At the PET-MAD level, a (1 0 1)-oriented surface of TiMoRu2As2 (space group P21/m) shows a machine learning force field (MLFF) energy of nondissociative N2 adsorption at MLFF-relaxed geometries of -1.05 eV.
At the PET-MAD level, a (1 0 1)-oriented surface of LaRhGa (space group Pnma) shows a machine learning force field (MLFF) energy of nondissociative N2 adsorption at MLFF-relaxed geometries of -0.85 eV.
According to PET-MAD, a (2 1 0)-oriented surface of Nb2TcRhAs2 (space group P21/m) has a machine learning force field (MLFF) energy of nondissociative N2 adsorption at MLFF-relaxed geometries of -1.25 eV.
According to PET-MAD, the (101) surface of ScNbRh2As2 (space group P21/m) has a machine learning force field (MLFF) energy of nondissociative N2 adsorption at MLFF-relaxed geometries of -0.94 eV.